Calculated properties

Q: What does vdW-DF-C09 give for Ir2NiCuAl6 (Amm2) (at 10 GPa)?
A: The electronic density of states near the Fermi level (within about 0.2 eV) is 0.320 states/eV per atom.

Task: estimate the DFT-HSE06 result for MgHgZn3S5 (Imm2, #44) (at the lattice parameters of MgHgZn3Se5).
Answer: theoretical electronic band gap 1.96 eV

Task: estimate the DFT-PBEsol result for Sr6CSeCl6 (P4/mmm).
Answer: second-order elastic constant C44 13.40 GPa, Voigt-Reuss-Hill Poisson ratio ν_VRH 0.260, longitudinal wave velocity of the polycrystalline aggregate 4.393 km/s, isotropic aggregate VS 2.501 km/s and Debye temperature derived from elastic moduli 269.6 K

Q: What does PET-OMat-S (machine-learned potential) give for ScTiCu (P-62m)?
A: The bulk modulus B0 is 92 GPa.

Task: estimate the DFT-PBEsol result for Rb4HClBr2 (P2/m) (remark: doubtful).
Answer: hole effective mass (harmonic mean over directions) 4.029 m₀

Q: What does PBEsol+SOC give for Ba2CoB2O6 (R-3m, #166)?
A: The theoretical electronic band gap is 0.00 eV.

Task: estimate the MACE-MPA-0 (machine-learned potential) result for MnRu4Si3 (I4/mmm).
Answer: cell volume per atom 12.8 A^3/atom

Q: What does rVV10 give for C18H14O2Se2 (P-1, #2) (+3% biaxial strain in (001), no Poisson relaxation) (remark: doubtful)?
A: The electron effective mass m* is 1.03 m₀.